Calculated properties

According to TASK, interstitial H near the amorphous SiO2/β-Ga2O3(010) interface (on the a-SiO2 side, 1.6 Å from interface 2, bonds: 1 O at charge +1, 1 Ga at charge -1) (remark: one site in one model; a metastable level in HSE06; the H stays a proton, with its electrons on the stack's own atoms; its depth differs with its charge; the same calculation in HSE06 missed its lab check) has an E(0/-1) − E_V(β-Ga2O3) of 2.49 eV.